unimolecular rate theory on r²SCAN-D4//PBE0-D3(BJ) gives gaseous AlH2(iPr-amd) (10 Pa in 100 Pa of N2, iPr-amd: N,N'-diisopropylacetamidinate) (remark: the same calculation in ωB97M-V missed its lab check on main-group rates; a structure keeps a stray imaginary mode) a log₁₀ k$_{uni}$,tot (s⁻¹), upper bound for one-step decomposition at T = 100 °C of -16.2, a log₁₀ k$_{uni}$,tot (s⁻¹), upper bound for one-step decomposition at T = 200 °C of -10.0, a log₁₀ k$_{uni}$,tot (s⁻¹), upper bound for one-step decomposition at T = 300 °C of -5.8, a log₁₀ k$_{uni}$,tot (s⁻¹), upper bound for one-step decomposition at T = 400 °C of -2.2 and a conservative (lower-bound) decomposition temperature, total one-step unimolecular rate of 0.01 s⁻¹ of 405 °C.
unimolecular rate theory on ωB97M-V//PBE0-D3(BJ) gives gaseous Al(CH3)2Cl (at 10 Pa with 100 Pa N$_2$ as the bath gas) (remark: this method missed its lab check on main-group rates; faster routes may be missing) a log₁₀ k$_{uni}$,tot (s⁻¹), upper bound for one-step decomposition at T = 100 °C of -34.2, a log₁₀ k$_{uni}$,tot (s⁻¹), upper bound for one-step decomposition at T = 200 °C of -21.8, a log₁₀ k$_{uni}$,tot (s⁻¹), upper bound for one-step decomposition at T = 300 °C of -14.7, a log₁₀ k$_{uni}$,tot (s⁻¹), upper bound for one-step decomposition at T = 400 °C of -9.9 and a conservative (lower-bound) decomposition temperature, total one-step unimolecular rate of 0.01 s⁻¹ of 675 °C.
unimolecular rate theory on ωB97M-V//PBE0-D3(BJ) gives gaseous CH3CHCHC(CH3)O (at 10 Pa with 100 Pa N$_2$ as the bath gas) (remark: this method missed its lab check on main-group rates; faster routes may be missing) a log₁₀ k$_{uni}$,tot (s⁻¹), upper bound for one-step decomposition at T = 100 °C of -30.1, a log₁₀ k$_{uni}$,tot (s⁻¹), upper bound for one-step decomposition at T = 200 °C of -19.7, a log₁₀ k$_{uni}$,tot (s⁻¹), upper bound for one-step decomposition at T = 300 °C of -12.9, a log₁₀ k$_{uni}$,tot (s⁻¹), upper bound for one-step decomposition at T = 400 °C of -8.1 and a conservative (lower-bound) decomposition temperature, total one-step unimolecular rate of 0.01 s⁻¹ of 595 °C.
unimolecular rate theory on PBE0-D3(BJ) predicts that gaseous Al(CH3CH(CH2)CH3)2(hfac) (10 Pa in 100 Pa of N2, hfac: hexafluoroacetylacetonate) (remark: the same calculation in ωB97M-V missed its lab check on main-group rates; faster routes may be missing) has a log₁₀ k$_{uni}$,tot (s⁻¹), upper bound for one-step decomposition at T = 100 °C of -10.3, a log₁₀ k$_{uni}$,tot (s⁻¹), upper bound for one-step decomposition at T = 200 °C of -3.7, a log₁₀ k$_{uni}$,tot (s⁻¹), upper bound for one-step decomposition at T = 300 °C of 0.7, a log₁₀ k$_{uni}$,tot (s⁻¹), upper bound for one-step decomposition at T = 400 °C of 3.7 and a conservative (lower-bound) decomposition temperature, total one-step unimolecular rate of 0.01 s⁻¹ of 235 °C.
unimolecular rate theory on ωB97M(2)//PBE0-D3(BJ) predicts that gaseous SiI2(CH3)2 (at 10 Pa with 100 Pa N$_2$ as the bath gas) (remark: the same calculation in ωB97M-V missed its lab check on main-group rates; faster routes may be missing) has a log₁₀ k$_{uni}$,tot (s⁻¹), upper bound for one-step decomposition at T = 100 °C of -27.9, a log₁₀ k$_{uni}$,tot (s⁻¹), upper bound for one-step decomposition at T = 200 °C of -18.4, a log₁₀ k$_{uni}$,tot (s⁻¹), upper bound for one-step decomposition at T = 300 °C of -12.2, a log₁₀ k$_{uni}$,tot (s⁻¹), upper bound for one-step decomposition at T = 400 °C of -7.8 and a conservative (lower-bound) decomposition temperature, total one-step unimolecular rate of 0.01 s⁻¹ of 605 °C.
unimolecular rate theory on r²SCAN-D4//PBE0-D3(BJ) gives gaseous cyclo[C(CH3)(SiH3)CHCHCHCH] (10 Pa in 100 Pa of N2) (remark: the same calculation in ωB97M-V missed its lab check on main-group rates; faster routes may be missing) a log₁₀ k$_{uni}$,tot (s⁻¹), upper bound for one-step decomposition at T = 100 °C of -15.1, a log₁₀ k$_{uni}$,tot (s⁻¹), upper bound for one-step decomposition at T = 200 °C of -7.8, a log₁₀ k$_{uni}$,tot (s⁻¹), upper bound for one-step decomposition at T = 300 °C of -3.1, a log₁₀ k$_{uni}$,tot (s⁻¹), upper bound for one-step decomposition at T = 400 °C of 0.1 and a conservative (lower-bound) decomposition temperature, total one-step unimolecular rate of 0.01 s⁻¹ of 330 °C.
unimolecular rate theory on CCSD(T)//PBE0-D3(BJ) gives gaseous AlH2(MeCp) (at 10 Pa with 100 Pa N$_2$ as the bath gas) (remark: the same calculation in ωB97M-V missed its lab check on main-group rates) a log₁₀ k$_{uni}$,tot (s⁻¹), upper bound for one-step decomposition at T = 100 °C of -13.7, a log₁₀ k$_{uni}$,tot (s⁻¹), upper bound for one-step decomposition at T = 200 °C of -8.1, a log₁₀ k$_{uni}$,tot (s⁻¹), upper bound for one-step decomposition at T = 300 °C of -4.4, a log₁₀ k$_{uni}$,tot (s⁻¹), upper bound for one-step decomposition at T = 400 °C of -1.7 and a conservative (lower-bound) decomposition temperature, total one-step unimolecular rate of 0.01 s⁻¹ of 390 °C.
unimolecular rate theory on r²SCAN-D4//PBE0-D3(BJ) gives gaseous MoO2F2 (10 Pa in 100 Pa of N2) (remark: the same calculation in ωB97M-V missed its lab check on main-group rates) a log₁₀ k$_{uni}$,tot (s⁻¹), upper bound for one-step decomposition at T = 100 °C of -61.3, a log₁₀ k$_{uni}$,tot (s⁻¹), upper bound for one-step decomposition at T = 200 °C of -44.9, a log₁₀ k$_{uni}$,tot (s⁻¹), upper bound for one-step decomposition at T = 300 °C of -34.3 and a log₁₀ k$_{uni}$,tot (s⁻¹), upper bound for one-step decomposition at T = 400 °C of -27.0.
unimolecular rate theory on ωB97M(2)//PBE0-D3(BJ) gives gaseous cymene (10 Pa in 100 Pa of N2, cymene: p-cymene) (remark: the same calculation in ωB97M-V missed its lab check on main-group rates; faster routes may be missing) a log₁₀ k$_{uni}$,tot (s⁻¹), upper bound for one-step decomposition at T = 100 °C of -26.9, a log₁₀ k$_{uni}$,tot (s⁻¹), upper bound for one-step decomposition at T = 200 °C of -17.2, a log₁₀ k$_{uni}$,tot (s⁻¹), upper bound for one-step decomposition at T = 300 °C of -10.8, a log₁₀ k$_{uni}$,tot (s⁻¹), upper bound for one-step decomposition at T = 400 °C of -6.4 and a conservative (lower-bound) decomposition temperature, total one-step unimolecular rate of 0.01 s⁻¹ of 540 °C.
unimolecular rate theory on PBE0-D3(BJ) gives gaseous H2O (10 Pa in 100 Pa of N2) (remark: the same calculation in ωB97M-V missed its lab check on main-group rates) a log₁₀ k$_{uni}$,tot (s⁻¹), upper bound for one-step decomposition at T = 100 °C of -58.2, a log₁₀ k$_{uni}$,tot (s⁻¹), upper bound for one-step decomposition at T = 200 °C of -44.1, a log₁₀ k$_{uni}$,tot (s⁻¹), upper bound for one-step decomposition at T = 300 °C of -35.0 and a log₁₀ k$_{uni}$,tot (s⁻¹), upper bound for one-step decomposition at T = 400 °C of -28.5.